Calculated properties

(V_As + H) near the interface of cation-terminated In0.5Ga0.5As(001) with overlying Al2O3, 2.0 Å into the In0.5Ga0.5As from interface 1, its upper cation-terminated (001) face against Al2O3 by HISS (remark: one site in one model; one charge is only metastable; the passivant doesn't stay bonded at the defect; includes a wider rearrangement of the stack; the same calculation in HSE06 missed its lab check) → thermodynamic charge transition level ε(0/-1) referenced to the In0.5Ga0.5As valence band maximum 2.11 eV, thermodynamic charge transition level ε(0/-2) referenced to the In0.5Ga0.5As valence band maximum 1.43 eV